{"formula": "α-cristobalite SiO2(101) with 4.9 Q³ silanols/nm²", "case": "surface O atom (bonded to H and Si, and to Hf of the adsorbate; 0.1 Å above the adsorbate-free surface's top heavy atom) beside the adsorbed product of the step O-Hf(NEtMe)2(OH)* + H2O → O-Hf(NEtMe)(OH)2* + HNEtMe (earlier: Hf(NEtMe)4 binds at O-H and loses NEtMe as HNEtMe, then H2O replaces the grafted group's NEtMe with OH, releasing HNEtMe), coverage 0.61 per nm²", "xc": "r2SCAN ΔSCF on r2SCAN+rVV10 geometries", "remark": "its lab check passed, but had no case like this; the product may have lower forms", "O 1s core ionization energy (relative to the vacuum level of the surface with no adsorbate, calibrated using one experimental peak) [eV]": 539.48, "O 1s binding energy shift relative to the substrate peak [eV]": 1.51, "O 1s core-level shift excluding final-state screening, relative to the same line of the substrate [eV]": 1.23, "final-state term of ΔEB(O 1s) relative to the substrate peak [eV]": 0.28}